Formula	Space group	Case	Theory	Remark	Result
Mo2YLaN6	#6	-	HSE06	doubtful	directional harmonic mean hole mass ⟨1/m_h*⟩⁻¹ 1.408 m0
CuLaSe2	#14	P_{Se} (3-fold site), site fraction 1/16	r2SCAN+D3(BJ)	doubtful	M_tot per cell 0.407 Bohr magnetons; maximum spin magnetic moment on a single atom 0.072 Bohr magnetons